Computed values

We ran the study of adsorption in HSE06 (starting from r²SCAN+rVV10's structures) on the (210) face of orthorhombic InBF4 (Pnma) and found that its CO adsorption energy (HSE06) is -0.06 eV.
When a single gallium impurity atom in orthorhombic RhHfSi (Pnma) is calculated with r2SCAN, the solution energy of Ga is -0.54 eV, the Ga solution enthalpy at saturation is -0.01 eV and the Ga-induced volume change per dopant atom is 2.7 Å^3.
We ran r2SCAN on chalcopyrite GaCuS2 (I-42d) and found that its formation enthalpy is -0.7 eV per atom.
When the (13-3) face of monoclinic ZnMg2Te3 (Cc) is calculated with r2SCAN, the surface energy per unit area is 0.4 J m⁻².
We ran r2SCAN on the (100) face of triclinic Zr3VP8O28 (P1) and found that its surface energy per unit area is 0.8 J m⁻².
We ran r²SCAN+rVV10, without spin-orbit coupling, averaged at 300 K, over all directions on ScInS3 (Cmc21) and found that its direction-averaged hole mass is 0.72 m_0.
When rhombohedral Ti8V15O56P (R3) is calculated with r2SCAN, the atomic volume is 15 Å3/atom.
We ran r²SCAN+rVV10 on the (110) face of tetragonal ordered Mg0.5Hg0.5SiP2 (I-4) (remark: from the mean of two faces 0.4 eV apart) and found that its semi-local DFT electron affinity (EA) is 3.92 eV and its ionization potential (semilocal DFT) is 5.68 eV.
When tetragonal MnMoTa4 (P4/mmm) is calculated with r2SCAN, the formation enthalpy is -0.1 eV per atom.
We ran HSE06 on orthorhombic TiTm2O5 (Pnma) (remark: 4f levels left out) and found that its computed smallest direct band-gap energy Eg,dir is 5.30 eV and its computed band gap including spin-orbit coupling is 5.20 eV.
We ran r2SCAN on ZrAs2 (Pnma) and found that its magnetic moment per atom is 0.0 μB/atom.
We ran r²SCAN+rVV10 on monoclinic ordered AgInTe1.5S0.5 (C2) and found that its crystal density is 5.79 g/cm^3, its energy relative to the most stable decomposition products is 22 meV/atom and its cohesive energy Ec is 3.15 eV per atom.
We ran r2SCAN on sphalerite-type CdSe (spin-unpolarized) and found that its formation enthalpy is -0.8 eV per atom. Experiment gives CdSe (α, P63mc) a formation enthalpy of -142.3 kJ/mol, or -0.7374 eV/atom (298.15 K, third law evaluation, transpiration vapour pressure).
We ran HSE06 with spin-orbit coupling on rhombohedral Pb4GeTeS4 (R3m) and found that its Eg,dir − Eg (HSE06+SOC) is 0.00 eV.
When monoclinic Pb3Ba3Li (C2/m) is calculated with r²SCAN+rVV10, the computed energy gap is 0.0 eV.
When rhombohedral ZrGeO3 (R-3) is calculated with r²SCAN+U+rVV10, the crystal density is 4.52 g/cm^3 and the energy relative to the most stable decomposition products is 288 meV/atom.
When cubic AlFeSr2O6 (Fm-3m) is calculated with r2SCAN, the magnetic moment per atom is 0.0 μB/atom.
We ran r²SCAN+U on monoclinic ZrIn7Cu16O32 (C2) and found that its formation enthalpy is -1.2 eV per atom.
We ran LDA on monoclinic Y8C3O2 (C2/m) and found that its magnetic moment per atom is 0.0 μB/atom.
We ran HSE06 on monoclinic Sb2AsS2 (C2/m) and found that its computed energy gap is 0.6 eV.
When tetragonal AgCu4Sc5 (P4/mmm) is calculated with r²SCAN+rVV10, the shear elastic modulus is 43 GPa and the Young's modulus is 113 GPa.
When tetragonal CuBiOS (P4/nmm) is calculated with r²SCAN+rVV10, the shear elastic modulus is 41 GPa and the Young's modulus is 109 GPa.
When tetragonal MnPrO4 (I41/amd) is calculated with HSE06 (remark: 4f levels left out), the computed energy gap is 3.2 eV.
When ZrZn11 (I41/amd) is calculated with r2SCAN, the atomic volume is 15 Å3/atom.
When dolomite-type MgSnB2O6 is calculated with G0W0 with spin-orbit coupling, the computed energy gap is 7.0 eV.
When the (114) face of tetragonal Al11ZnTi4 (P4/mmm) is calculated with r2SCAN, the surface energy per unit area is 1.2 J m⁻².
When the (01-11) face of trigonal MgSr2BaSi2O8 (P-3m1) is calculated with r2SCAN, the ionization potential (IP) is 3.9 eV.
We ran r²SCAN+rVV10 on alpha-PbO2 and found that its magnetic moment per atom is 0.0 μB/atom.
We ran r²SCAN+rVV10 on the (100) face of tetragonal Al2BaTe4 (P4/nbm) and found that its ionization potential (IP) is 5.8 eV.
When tetragonal Sn4RuMn (I422) is calculated with r2SCAN, the shear elastic modulus is 60 GPa and the Young's modulus is 149 GPa.
We ran r²SCAN+rVV10 on a Pd interstitial (Pd(i)) in tetragonal ordered Mg0.5Cd0.5Te (P-4m2) and found that its binding energy of a single interstitial Pd atom is -0.72 eV, its relaxation volume Ω_rel of an interstitial palladium atom is 6.2 Å^3 and its change in total magnetic moment of the cell on adding one Pd atom is 0.00 Bohr magnetons.
We ran r2SCAN on the (10-11) face of hexagonal Pd5Sr (P6/mmm) and found that its surface energy per unit area is 1.4 J m⁻².